Simulation summary

Compound & System & Functional & Remark & Result \\
\hline
zinc-blende Zn0.67Mg0.33O doped with 4.17% Na on the cation sublattice and compensated by 2.08% vacancies on the O sublattice & zero stress, one Zn30Mg16Na2O47 special quasirandom structure (SQS) & r2SCAN+rVV10 & not checked against measurements & unit-cell parameter a 4.564 Å \\
Ru(0001) (clean surface) & reaction CoCp(CO)2 → Co(C5H5)(CO)* + CO* (CoCp(CO)2 = dicarbonyl(cyclopentadienyl)cobalt) at a full inhibitor layer of butanethiol (bound by BuSH → C4H9S* + ½ H2; 5.7 per nm²), less one molecule per cell,, simulation cell cross-section 1.57 nm² & optB88-vdW//r2SCAN+rVV10 & not checked against measurements; its electronic state is in doubt; the inhibitors move aside, over an unknown barrier & reaction energy from the separated reactants to the adsorbed products -1.65 eV \\